wurtzite CdO, (10-10) surface, 12.6 Å thin film by HISS -> ionization energy 6.61 eV